Compound	Space group	Case	Method	Result
SnTiBa2S6	No. 148	-	HSE06	computed Eg 0.9 eV
W2NbZrGe2	No. 99	-	r2SCAN	formation energy -0.3 eV/atom
Ni2MoSi3	No. 160	-	MS-B86bl	electronic DOS in a window of about ±0.4 eV centered on the Fermi energy 0.455 states/eV per atom
NiCoTi	No. 74	-	PBEsol	electronic DOS in a window of about ±0.4 eV centered on the Fermi energy 1.340 states/eV per atom; spin polarization near the Fermi level -3.02 %; frequency of the highest optical mode at Γ in the computed cell 409.8 cm⁻¹; highest spin magnetic moment among all atomic sites 0.119 μ_B
AlGa2BN4	No. 156	-	HSE06	V/N 10 Å3/atom
Mo3Co	No. 71	+1% uniaxial deformation along [001], cell otherwise fixed	HSE06	computed Eg 0.0 eV
CaMgO2	Pmmn	+2.4% biaxial strain in the (001) plane	r2SCAN	strain energy Es 11.65 meV/atom; average in-plane stress (σxx + σyy)/2 (tensile > 0) 6.495 GPa
CoRuScP2	No. 119	-	HSE06	computed Eg 0.0 eV